At the HSE06+D3 level, tetragonal AgI shows a ΔEf of -0.28 eV per atom. As measured, AgI (phase not stated) has a formation enthalpy of -62.3 kJ/mol (298 K). According to r2SCAN+rVV10, Ni1 P1 (Pbca) has a signed spin polarisation of the current (majority +, minority −) of 0.0 %, a vF (rms) of 3.41 10⁵ m/s, a minimum plasma frequency over all directions of 2.38 eV, a resistivity–mean free path product of 26.6 10⁻¹⁶ Ω m², a resistivity times electron mean free path along the axis where the product is smallest of 23.0 10⁻¹⁶ Ω m² and a worst-axis ρλ product of 29.3 10⁻¹⁶ Ω m². According to r2SCAN, In1 O2 Rb1 (R-3m) (temperature: 300, carriers: electrons, doping: 19) has an effective polar optical phonon energy ħω_po of 53 meV and a longitudinal modulus M passed to AMSET of 167 GPa. At the r2SCAN+D4 level, Bi1 I1 Pt1 (P4/nmm) shows a ρ_calc of 10.26 g cm⁻³, a formation energy with respect to competing phases of 88 meV per atom and a DOS at the Fermi level of 0.29 per eV per atom.